First-principles data

Compound & Space group & Case & Functional & Remark & Result & experimental value \\
\hline
3C-AlN & - & - & PBEsol & - & unit-cell parameter a 4.388 Å; mass density 3.223 g/cm3; average nearest-neighbor distance 1.900 Å; minimum nearest-neighbour distance for Al 1.900 Å & a = 4.38 Å (zincblende, 298 K); AlN (P63mc): density 3.25 g/cm³ (ceramic) \\
Ga6SeS5 & Cm & +3% biaxial strain in the (100) plane & SevenNet-l3i5+D3(BJ) (machine-learned potential) & - & volume per atom 22.6 Å³ per atom & - \\
Li5PO & F-43m & - & MACE-MPA-0 (machine-learned potential) & without LO-TO splitting & top zone-centre optical mode 846 cm^-1 & - \\
TaVNb2O10 & P1 & biaxially strained by -4.5% in the (010) plane, cell otherwise fixed & MACE-MPA-0 (machine-learned potential) & - & strain energy per atom 57.59 meV atom⁻¹; half-trace of the in-plane stress tensor (compression negative) -13.49 GPa & - \\
BiSbSe2Te & R3m & - & PBEsol+D3(BJ) & - & volume per atom 27.2 Å³ per atom & - \\
AgVO3 & Fd-3m & - & PBE & - & effective mass of electrons 0.53 m0 & - \\
In2Fe2CSe & P4mm & - & PET-OMat-S (machine-learned potential) & - & B0 52 GPa & - \\
Li4NCl & R-3m & - & PBEsol & - & effective mass of electrons 0.42 m0 & - \\